Simulation summary

When PbCoS2 (P4/nmm) (spins alternating (110) planes) is calculated with AM05 (remark: doubtful: it includes the strain energy of another functional's geometry), the energy relative to the ferromagnetically initialized state is -17.84 meV per Co atom.